Within r²SCAN, Ta<sub>7</sub>Hg<sub>2</sub>C<sub>6</sub> (#164) is found to have a mean atomic volume of 13.0 Å³ per atom.